Computed values

Task: estimate the HSE06 hybrid DFT result for monoclinic K2LiF3 (C2/c, #15).
Answer: volume 16.3 Å3/atom